{"compound": "α-cristobalite SiO2(101) with a single-silanol density of 4.9 nm⁻²", "system": "band of the twist of CH2 bonded to two C (mixed with the bend of CH bonded to two C and Ir; wag of CH2 bonded to two C; 5 modes per cell) at the reacting site after the step O-H* + Ir(EtCp)(cod) → O-Ir(cod)* + EtCpH (cod = 1,5-cyclooctadiene), simulation cell of 1.6 nm²", "method": "PBEsol", "remark": "not checked against measurements; another conformer than in r2SCAN+rVV10; the product may have lower forms; rough, from few k-points", "integrated IR absorption intensity per cell, summed over both in-plane polarisations [km/mol]": 5.9}